Computed values

potassium nickel trichloride (KNiCl3) (space group P63/mmc, hexagonal) was studied in r2SCAN+U, where its E(VB) − E(VB−1) in the spin channel of the valence-band maximum equals 0.00 eV.
rubidium gadolinium beryllium telluride (RbGdBeTe3) (space group Cmcm, orthorhombic) was studied in r2SCAN+rVV10, where its E(VB) − E(VB−1) in the spin channel of the valence-band maximum equals 0.00 eV.
lead chromium osmium oxide (PbCrOsO6) (space group P312, trigonal) was studied in r2SCAN meta-GGA, where its E(VB) − E(VB−1) in the spin channel of the valence-band maximum equals 0.10 eV.
magnesium manganese scandium sulfide (MgMnScS4) (space group C2/c, monoclinic) was studied in r2SCAN meta-GGA, where its E(VB) − E(VB−1) in the spin channel of the valence-band maximum equals 0.42 eV.